Simulation summary

At the r2SCAN+rVV10 level, EtSH adsorbed on hydroxylated monoclinic HfO2(-111), with 2.3 terminal OH and 2.3 bridging OH per nm² (coverage 0.76 per nm², intact) shows a shortest bond from adsorbate S to surface Hf of 2.81 Å, a shortest hydrogen bond donated by the adsorbate's S-H group, H···O distance of 1.82 Å and a largest change in S-H bond length on adsorption of 0.032 Å.